Calculated properties

aluminum tantalum oxide (AlTaO₄) in #65, at 6 GPa by PBE => calculated smallest direct gap 1.952 eV
hafnium zirconium oxide (HfZr₃O₈) in #12, -1.5% [010] uniaxial strain by CHGNet 0.3.0 (machine-learned potential) => energy relative to the unstrained cell 2.590 meV/atom, uniaxial stress, positive in tension -3.999 GPa
CsCl-type ITl by PW91 => calculated band gap 1.74 eV [lab value: ITl (Cmcm): band gap 2.79 eV]
AlAsBN in #187 by PBE+D3(BJ) (remark: doubtful) => mean electronic relative permittivity 9.671, long-wavelength refractive index (mean over directions) 3.110
GeO₂Pb in #36 by PBE => mean electron mass 0.35 electron masses
Hf4Co7Ge6 in Im-3m, -1.2% biaxial strain in the (110) plane by r2SCAN (remark: doubtful: the average over energy may be far from the value at the Fermi level itself, and can even change the other way) => density of states within about 0.4 eV of the Fermi level 0.383 states/eV per atom
Bi₅SbTe₉, 2D form, ε_biax = -0.5% in plane by r2SCAN+rVV10 => mean electron mass 0.11 electron masses
Fe₂Cu₂InAl intermetallic in #187 by revTPSS => net moment 0.80 μB per atom
GeHf₅N₈ in #82, (001) plane strained biaxially by +1% by PBE => energy relative to the unstrained cell 1.788 meV/atom, mean in-plane stress, positive in tension 2.405 GPa
Ru4Pt2NiAl7 in P4mm, +2.4% uniaxial strain along [110], other dimensions held by r2SCAN => mean distance to the nearest neighbour 2.551 Å, shortest distance from Ru to its first shell of neighbours 2.521 Å, longest distance from Ru to its first shell of neighbours 3.057 Å
scandium gadolinium copper oxide (ScGdCuO₄) in #63 by MACE-MPA-0 (machine-learned potential) => energy of formation -2.72 eV per atom
HfO₈Si₂Sn in #119, (110) plane strained biaxially by +2% by rSCAN => calculated band gap 3.38 eV